Computed values

crystal	space group	method	remark	ΔE_mix vs. P3121 S and P3121 Te [meV atom⁻¹]
TeS2	C2	PBE+D3(BJ)	doubtful: the cell and its end members may not have kept one structure	24.58